Computed values

ordered Sn0.5Ge0.5N (space group Ima2, No. 46), +3.6% shear, axes [001] and [100] / PBEsol / CBM effective mass 0.26 m_e
AuHO (space group Aem2, No. 39), (100)-plane biaxial strain: -1.6% / PBE+D3(BJ) (remark: doubtful: the gap is so narrow that the bands may be inverted) / CBM effective mass 0.67 m_e
Ge2ZrTiO6 (space group P4mm, No. 99) / revTPSS / CBM effective mass 0.42 m_e
AlNbC2 (space group P63mc) / PBEsol (remark: doubtful: the gap is so narrow that the bands may be inverted) / CBM effective mass 0.36 m_e
beta-magnesium chloride (space group P-3m1, No. 164), (0001)-plane biaxial strain: +1% / r2SCAN+D3(BJ) / CBM effective mass 0.38 m_e
cubic perovskite CsCdF3 (space group Pm-3m), +3.6% uniaxial strain along [001], other dimensions held / PBE+D3 / CBM effective mass 0.39 m_e
LiBi2NbO6 (space group Pm, No. 6) / PBEsol (remark: doubtful) / CBM effective mass 0.97 m_e
Li3Ag2F5 (space group Immm, No. 71), (001)-plane biaxial strain: -1.6% / PBEsol+D3(BJ) / CBM effective mass 0.88 m_e
SnGeSi2O8 (space group P3) / GLLB-SC / CBM effective mass 0.74 m_e
GeSc2Te4, 2D sheet / PBEsol / CBM effective mass 1.35 m_e
Zr2TiSiO8 (space group Cmmm), -3% uniaxial strain along [100], other dimensions held / r2SCAN (remark: doubtful) / CBM effective mass 1.78 m_e
BaB2ZrO6 (space group R-3, No. 148) / PW91 / CBM effective mass 1.33 m_e
Cd2Mg3S3Se2 (space group R3m, No. 160) / LDA / CBM effective mass 0.16 m_e
ordered In0.75Ga0.25P (space group Amm2, No. 38), (001) biaxial strain, ε∥ = +1.5%, ε⊥ = 0 / GLLB-SC / CBM effective mass 0.09 m_e
PbZnSSe (space group R3m, No. 160) / PBEsol / CBM effective mass 0.45 m_e
antimony trifluoride (space group Fm-3m, No. 225) / LDA / CBM effective mass 0.49 m_e
LiCr2InF8 (space group I422, No. 97), (001)-plane biaxial strain: -1.2% / PBE / CBM effective mass 0.73 m_e
InGa3AlP5 (space group R3m) / PBE / CBM effective mass 0.12 m_e
YAlN2 (space group R-3m) / WC / CBM effective mass 0.31 m_e
Si2O3H2 (space group R-3, No. 148) / rev-vdW-DF2 / CBM effective mass 1.25 m_e
ordered Sn0.5Si0.5O2 (space group P2, No. 3), external pressure of 3 GPa / revPBE+D3(BJ) / CBM effective mass 0.40 m_e
gallium(II) sulfide, 2D sheet, at the lattice parameters of GaSe / r2SCAN / CBM effective mass 0.20 m_e
W3MoSe4Te4 (space group Pm), +1.2% uniaxial strain along [100] / rev-vdW-DF2 / CBM effective mass 0.50 m_e
YSc2InN4 (space group I4/mmm), +6.75% shear strain between [110] and [001] / r2SCAN / CBM effective mass 0.36 m_e
TiSi2C3 (space group I-4m2, No. 119) / LDA (VWN) (remark: doubtful) / CBM effective mass 0.32 m_e
LaAgO2 (space group R-3m, No. 166) / r2SCAN / CBM effective mass 0.77 m_e
GaAl2BP4 (space group Cm, No. 8) / PBE / CBM effective mass 0.56 m_e
Cd4HfSnO8 (space group P2/m, No. 10), (010) biaxial strain, ε∥ = +1%, ε⊥ = 0 / PBEsol / CBM effective mass 0.16 m_e
Sr2ZrTiO6 (space group P4/mcc, No. 124) / PBEsol / CBM effective mass 0.78 m_e
ZrSSe (space group C2/m, No. 12) / r2SCAN+rVV10 (remark: doubtful) / CBM effective mass 0.55 m_e
Ca4PBiO (space group I4mm, No. 107) / r2SCAN / CBM effective mass 0.28 m_e
Y4Ga3BN8 (space group Pm, No. 6) / PBEsol / CBM effective mass 0.27 m_e